crystal, method, remark, "E_f (vs. Ru(s), CH4(g), NH3(g), H2(g)) [eV]"
Ru(CH3NC(CH3)NCH2) adsorbed on Al-terminated RuAl(100), rev-vdW-DF2, this method missed its lab check, 4.17